HfTiBN in R3m, +1% biaxial strain in the (0001) plane
functional: PBE
strain component in the direction normal to (0001): -0.656 %

PdNi3 in Pmmm
functional: PET-OMat-S (machine-learned potential)
E_form: 0.03 eV/atom

NbAlB4 in Pmmm
functional: PBE
a: 3.043 angstrom
b-axis lattice constant: 3.310 angstrom
lattice parameter c: 5.283 angstrom
crystal density: 5.089 g/cc
average nearest-neighbor distance: 1.962 angstrom
shortest B nearest-neighbour distance: 1.716 angstrom

Zn2BiNbN4 in Pm
functional: revPBE
remark: doubtful: it includes the strain energy of another functional's geometry
E_form: 0.13 eV/atom

ordered GeS1.75Se0.25 in P3m1, +2% biaxial strain in the (0001) plane
functional: PBE+D3(BJ)
remark: doubtful: the gap is so narrow that the bands may be crossed or inverted
computed smallest direct gap: 0.609 eV

In3P2As in P3m1
functional: PBE0
computed band-gap energy: 1.86 eV

Mg3CTe in Pm-3m, +0.8% biaxial strain in the (001) plane
functional: PBE0@PBE
computed smallest direct gap: 2.022 eV

CdSnO2 in R3m
functional: PBE
near-Fermi-level density of states (DOS, window half-width ≈ 0.2 eV): 0.147 states/eV per atom

HfB in Fm-3m, on the lattice of HfC
functional: PET-OMat-S (machine-learned potential)
polycrystalline longitudinal sound velocity: 6.002 km/s
shear sound speed (polycrystalline): 3.300 km/s
Debye temperature from elastic constants: 471.5 K

LiCuBr2, 2D sheet
functional: HSE06+D3(BJ)
VBM depth below vacuum: 6.77 eV

Sr2ZnBi2 in Ibam, +1.2% uniaxial strain along [001]
functional: SevenNet-l3i5 (machine-learned potential)
E_strained − E_unstrained: 0.462 meV per atom
axial stress under uniaxial loading (tensile positive): 0.345 GPa

Pd3Ni3GeSi2 in Pm, +1.5% uniaxial strain along [100]
functional: PET-OMat-S (machine-learned potential)
volume per atom: 13.2 Å^3/atom

Cd2BiCl in R3m
functional: PBE+D3(BJ)
remark: without LO-TO splitting
highest Γ-point phonon frequency: 154 1/cm

Co2GeWO7 in Cm
functional: PBE
net spin moment: 0.55 μ_B/atom

MnFeNi2 in Imm2
functional: PBEsol
a: 3.486 angstrom
b-axis lattice constant: 3.487 angstrom
lattice parameter c: 6.994 angstrom
crystal density: 8.912 g/cc
average nearest-neighbor distance: 2.450 angstrom
shortest Mn nearest-neighbour distance: 2.443 angstrom

MgSnO3 in P4mm
functional: LDA
E_form: -2.09 eV/atom

Hf3S4Se2 in Cm, -0.5% biaxial strain in the (010) plane
functional: PBE+D3(BJ)
a: 13.28 angstrom
b-axis lattice constant: 3.644 angstrom
lattice parameter c: 8.571 angstrom
crystal density: 6.808 g/cc
average nearest-neighbor distance: 2.555 angstrom
shortest S nearest-neighbour distance: 2.517 angstrom

AgInSn in P3m1
functional: PET-OMat-S (machine-learned potential)
volume per atom: 24.1 Å^3/atom

ZrSiC2 in P3m1
functional: PBE
remark: doubtful
me*: 0.78 m_e

LiBaAs in P-6m2, +2.4% biaxial strain in the (0001) plane, other dimensions held
functional: PBEsol
lowest zone-center optical phonon frequency (negative if imaginary): 70.01 1/cm

ordered Sc0.6Al0.4N in R-3m, +3% shear strain between [1-100] and [0001]
functional: PET-OMat-S (machine-learned potential)
E_strained − E_unstrained: 3.637 meV per atom
shearing stress: 3.836 GPa

GeBiSbTe4 in P2/m, +1% biaxial strain in the (100) plane
functional: PBE
d_max from Te to its first coordination shell: 3.385 angstrom

SnGeO4 in Cmmm, +0.75% shear strain between [010] and [001]
functional: PBE0@PBE
computed smallest direct gap: 3.071 eV

HfNbN2 in P-6
functional: PET-OMat-S (machine-learned potential)
remark: without LO-TO splitting
highest Γ-point phonon frequency: 661 1/cm